Formula & Space group & System & Functional & Remark & Result \\
\hline
monoclinic hafnia & P21/c & (H(i) + Al(Hf)) complex, net spin 1 μB at charge -1 and 0 μB at charge -2, in a metastable form at charge -2 & DD-r2SCAN & one charge is never the lowest (negative U); a lower electronic state was found; depends on the cell's size; such values missed their lab check & relaxation energy (charge -1, from the geometry of charge -2) 0.89 eV; Huang Rhys factor (charge -1, from the geometry of charge -2) 26; effective phonon energy (charge -1, along the -1/-2 configuration coordinate) 27 meV; relaxation energy (charge -2, from the geometry of charge -1) 0.65 eV; Huang Rhys factor (charge -2, from the geometry of charge -1) 17; effective phonon energy (charge -2, along the -1/-2 configuration coordinate) 27 meV \\
Si dangling bond (backed by two O and one Si) with added NH2 near the interface of SiO2 on Si(110) & - & 1.4 Å into the amorphous SiO2 from interface 1 & HISS & one site in one model; the site was built around H, so may be tight; a lower structure may be missing; not checked against measurements & binding energy (positive if bound) relative to a free NH2 radical (charge 0 before and after) 4.47 eV; binding energy (positive if bound) relative to a free NH2 radical (Fermi level at the VBM of Si) 3.70 eV; binding energy (positive if bound) relative to a free NH2 radical (Fermi level at mid-gap of Si) 4.40 eV; binding energy (positive if bound) relative to a free NH2 radical (Fermi level at the CBM of Si) 4.47 eV \\
Mg-Zr co-doped wurtzite GaN with 12.5% Mg and 12.5% Zr on the cation sites & - & stress-free, one quasi-random Ga36Mg6Zr6N48 cell & r2SCAN+rVV10 & - & density 5.600 g/cm³; effective polar phonon frequency (perpendicular to c) 534 cm-1; effective polar phonon frequency (along c) 457 cm-1 \\
isolated slab with 8 metal-atom layers built from bulk P21/c Hf0.5Zr0.5O2 in the (110) orientation & - & Hf and Zr in alternate planes, with 2 × (O replaced by 2 F) on each face per 38 Å² cell & r2SCAN+rVV10 & the same calculation in HSE06 missed its lab check; the k-mesh can miss a band edge & ionisation energy (from the bulk band edge, face with the higher vacuum level) 9.78 eV; ionisation energy (from the bulk band edge, face with the lower vacuum level) 9.71 eV \\
the reaction Ir(EtCp)(cod)* → Ir(cod)* + (EtCp)* on Si-terminated IrSi(011) (axes b < a < c) & - & cod: 1,5-cyclooctadiene & harmonic transition-state theory on RPBE//rev-vdW-DF2 & the barrier may be far too high, as the path may not begin at the reactant's lowest pose; DFT didn't follow the whole path & log10 of the backward rate constant in s⁻¹ (300 °C, per site at unit coverages) -16.9; log10 of the reaction probability per collision from the gas (300 °C) -24.9 \\
gas-phase reaction Ti(NMe2)(OH)3 → Ti(NMe2)(OH)2 + OH & - & - & a collision-limit estimate on ωB97M(2)//PBE0-D3(BJ) & not checked against measurements & log10 of an upper bound on the high-pressure rate constant in s⁻¹ (200 °C) -31.6; log10 of an upper bound on the high-pressure rate constant in s⁻¹ (300 °C) -23.1; log10 of an upper bound on the high-pressure rate constant in s⁻¹ (400 °C) -17.1 \\
anatase TiO2 co-doped with 1 La and 1 Ta on Ti sites per 16 formula units & - & lowest arrangement found, stress-free, space group C2, the ideal anatase cell's axes a ≤ b & LDA & not checked against measurements; the cell is polar, so this may be a frozen ferroelectric's response; includes local shifts around the defects & ionic polarization from formal charges 3.2 μC/cm² \\
amorphous SiO2 with 4.1 OH per nm² & - & (cyclopentadienyl)tris(dimethylamido)zirconium adsorbed, 1.45 nm² cell & optB88-vdW//r2SCAN+rVV10 & not checked against measurements; one patch of a glass that a learned potential made; the slab has a lower form & molecular adsorption energy (negative if bound) -1.51 eV \\
the gas-phase ion-pair formation e⁻ + SBr → S⁺ + Br⁻ + e⁻ & - & - & PBE0-D3(BJ)//ωB97X-D3(BJ) & not checked against measurements & thermochemical threshold energy at 0 K 9.78 eV \\
Br substituting for one Mo atom 4.0 Å beneath the stepped Mo(321) surface & - & - & rev-vdW-DF2 & this method missed its lab check on pure metals & substitution energy (Br taken from gaseous HBr minus ½ H2, Mo returned to solid Mo) 3.47 eV \\
rutile germania & P42/mnm & Ni(Ge), in its lowest form at each charge & DD-r2SCAN & the supercell may bias an open shell's anisotropy; not checked against measurements & lowest principal value of the elastic dipole (positive if it expands the crystal) (charge -2, Fermi level at the valence band top) 7.0 eV; middle principal value of the elastic dipole (positive if it expands the crystal) (charge -2, Fermi level at the valence band top) 12.2 eV; highest principal value of the elastic dipole (positive if it expands the crystal) (charge -2, Fermi level at the valence band top) 14.8 eV \\
4H-silicon carbide & P63mc & Tc(Si), in its lowest form at each charge & HSE06 & not checked against measurements & change in formation energy at a hydrostatic volume change of -1.5% (charge -1, Fermi level at the valence band top) 150 meV; change in formation energy at a hydrostatic volume change of +1.5% (charge -1, Fermi level at the valence band top) -146 meV; change in formation energy at -2% biaxial strain in the (001) plane (charge -1, Fermi level at the valence band top) 274 meV; change in formation energy at +2% biaxial strain in the (001) plane (charge -1, Fermi level at the valence band top) -451 meV; change in formation energy at -1% strain under uniaxial stress along [100] in the most favourable orientation (charge -1, Fermi level at the valence band top) 0 meV; change in formation energy at +1% strain under uniaxial stress along [100] in the most favourable orientation (charge -1, Fermi level at the valence band top) -110 meV \\
amorphous InGaZnO4 quenched at 270 K/ps & - & In atom (bonded to 6 O; 3.48 Å from the defect) at an O vacancy (charge 0; the missing O was bonded to 2 In and 1 Ga; nearest metals Ga at 1.6 Å, In at 1.7 Å, In at 2.5 Å, In at 3.5 Å and In at 3.5 Å) & r²SCAN & such values missed their lab check, which had only other elements; a learned potential made the glass & quadrupole coupling C_Q of ¹¹⁵In -207 MHz; field-gradient asymmetry η 0.68 \\
gaseous PMe & - & name: methylphosphorus & ωB97M-V without VV10//ωB97X-D3(BJ) & - & dipole moment 1.34 D \\
reaction cyclo[C(CH2CH3)CH(O)CHCHCHCH]* → PhEt* + O* on Ru(10-15) & - & PhEt: ethylbenzene & optB88-vdW//rev-vdW-DF2 & the same calculation in rev-vdW-DF2 missed its lab check & activation barrier from the adsorbed reactant 0.16 eV \\
gas-phase dissociative electron attachment e⁻ + Ti(MeCp)I3 → Ti(MeCp)I2 + I⁻ & - & - & ωB97M-V//ωB97X-D3(BJ) & not checked against measurements; far from the other functionals & thermochemical threshold energy at 0 K -1.01 eV \\
amorphous indium-gallium oxide (1:5 In:Ga) & - & metal with a share of the trapped electrons at interstitial H (charge -1; with two electrons trapped on metals) & LAK on r2SCAN geometries & such values missed their lab check; a learned potential made the glass; some sites include a lasting rearrangement of the glass; most sites are probably less stable than at charge +1 & size of the quadrupole coupling C_Q of ⁷¹Ga (mean over 5 sites where that is Ga) 25.1 MHz; size of the quadrupole coupling C_Q of ⁷¹Ga (lowest of 5 sites where that is Ga) 19.2 MHz; size of the quadrupole coupling C_Q of ⁷¹Ga (highest of 5 sites where that is Ga) 34.2 MHz; scatter (1σ) of the size of the quadrupole coupling C_Q of ⁷¹Ga (over 5 sites where that is Ga) 5.7 MHz \\
the gas-phase dissociation MoI4⁺ → MoI3⁺ + I & - & - & ωB97M-V//ωB97X-D3(BJ) & not checked against measurements; includes a large, rough spin-orbit shift; unsure, as CCSD(T) disagrees & dissociation energy at 0 K 2.30 eV \\
neutral Ag atom interacting with a second neutral Ag atom in vacuum & - & lowest electronic state found, spin-unrestricted & scalar-relativistic r2SCAN & - & expectation value of S² (2.4 Å apart) 0.00 \\
electron-attachment-induced cleavage of vapor-phase CHF2CF2CHF2 into neutral CHF2CF2CHF and the atomic fluorine anion & - & parent molecule: 1,1,2,2,3,3-hexafluoropropane & ωB97M-V//ωB97X-D3(BJ) & not checked against measurements & thermochemical threshold energy at 0 K 1.67 eV \\
wurtzite AlN & P63mc & interstitial N, charge -2, spin 1/2, about Cs symmetry, nucleus: N with 4 Al at 1.75 to 1.97 Å, with the most spin & r2SCAN on HSE06 geometries & this charge is never the stable one; in a test radical the isotropic part was over 25% off the all-electron value & isotropic ¹⁴N hyperfine coupling a 55.7 MHz; axial ¹⁴N hyperfine coupling b (A∥ = a + 2b) 23.8 MHz \\
SiH2Cl2* dissociation to SiH2Cl* + Cl* over Si-terminated TiSi(210) (lattice constants b < c < a) & - & - & optB88-vdW//rev-vdW-DF2 & not checked against measurements & reaction energy (each species adsorbed separately) -0.39 eV \\
a-Si3N4 with 4.3 NH2/nm² and 4.3 NH/nm² & - & inhibitor layer of hexafluoroacetylacetone (enol) (bound by Hhfac + NH2* → C5HO2F6* + NH3), 1.16 nm² cell & rev-vdW-DF2//r2SCAN+rVV10 & r2SCAN+rVV10 missed its lab check on layers' densities and losses; one patch of a glass that a learned potential made; the slab has a lower form & reaction energy per added molecule (from 0 to 0.9 per nm²) -0.58 eV; reaction energy per added molecule (from 0.9 to 1.7 per nm²) -0.54 eV; reaction energy per added molecule (from 1.7 to 2.6 per nm²) 0.37 eV \\
the gas-phase reaction AlH(CH3)2 → Al(CH2)(CH3) + H2 & - & - & rev-vdW-DF2//PBE0-D3(BJ) & the same calculation in ωB97M-V missed its lab check on main-group barriers & activation enthalpy at 298 K (one step) 257.0 kJ/mol \\
oxygen-deficient, lanthanum-doped ZrO2 in the tetragonal P42/nmc structure (compensating vacancies on 3.12% of O sites, dopants on 12.5% of cation sites and filling one by one the adjacent cation layers stacked along b of the polar cell) & - & stress-free, Zr28La4O62 cell & r²SCAN & the same calculation in r2SCAN+rVV10 missed its lab check; the tetragonal cell is distorted, and is tetragonal only on average & mean static permittivity (at fixed strain) 29.2; lowest principal static permittivity (at fixed strain) 24.6; middle principal static permittivity (at fixed strain) 30.2; highest principal static permittivity (at fixed strain) 32.9 \\
an extra Al atom in amorphous silicon oxycarbide with 9% C and no H & - & charge +2, Fermi level at mid-gap, mean over cells' lowest sites & r2SCAN+rVV10 on r2SCAN geometries & not checked against measurements; the glass is a bond-switching model; the glass settled further in some cells & solution energy (against bulk Al) 1.97 eV; solution energy (against a free Al atom) -1.77 eV \\
a-In–Ga–Zn–O with cation ratio In:Ga:Zn = 1:3:6 & - & O atom (of a hydroxyl; neighbours Zn at 1.97 Å (which has 4 O), In at 2.14 Å (5 O); H at 0.970 Å; 0.97 Å from the defect) at interstitial H (charge +1; as a hydroxyl; nearest metals Zn at 2.5 Å, Zn at 2.5 Å, In at 2.7 Å, Ga at 2.9 Å and Zn at 3.0 Å) & LAK with a full core hole on r2SCAN geometries & such values missed their lab check; a learned potential made the glass; the structure isn't a minimum in HSE06 & shift of the onset of the O K-edge absorption (relative to the same atom without the defect) 2.10 eV; shift of the centroid of the O K-edge absorption (relative to the same atom without the defect) 0.87 eV \\
CH3C-covered Ni/Si-terminated NiSi(111) & - & 1.16 nm² cell & rev-vdW-DF2 & not checked against measurements; the surface itself rearranges & mean formation energy per adsorbate (6.9 per nm², against CH4(g) and H2(g)) 1.84 eV; mean formation energy per adsorbate (8.6 per nm², against CH4(g) and H2(g)) 2.05 eV; mean formation energy per adsorbate (9.5 per nm², against CH4(g) and H2(g)) 2.17 eV; mean formation energy per adsorbate (10.4 per nm², against CH4(g) and H2(g)) 2.31 eV \\
SiH2I2 adsorbed on a bare TiN(100) slab & - & coverage 0.86 per nm², intact & r2SCAN+rVV10 & partly dissociated, with a bond stretched by over 18% & net Bader charge on the adsorbate -1.16 e; work function change on adsorption 1.75 eV \\
titanium trialuminide (TiAl3) & I4/mmm & interstitial O diffusion, at the highest saddle for diffusion in three dimensions, O next to 2 Al & r²SCAN & - & Bader charge of O -1.72 e; Bader volume of O 11.9 Å³ \\
wurtzite ZnO & P63mc & V on Zn's site, charge +3, no free-carrier scattering, 1e20 defects/cm³ & PBEsol (partly with r2SCAN force constants) + T-matrix and Boltzmann transport & the same calculation in r2SCAN missed its lab check on dopants that give free carriers; the defect's scattering is probably a little low & lattice thermal conductivity at 300 K (perpendicular to c) 24.9 W/(m K); lattice thermal conductivity at 300 K (along c) 26.7 W/(m K) \\
amorphous Al2O3 with 7.2 OH groups/nm² & - & B atom (in B2H6; bonded to 4 H) of reacted B2H6 (rearranged), coverage 0.90 per nm² & PBEsol ΔSCF on r2SCAN+rVV10 geometries & not checked against measurements; one small patch, and a learned potential made the glass; the surface is metastable, as it has a lower form; other products may be lower & core-level B 1s binding-energy shift (relative to B bonded to 4 H and B in gaseous B2H6) -3.22 eV \\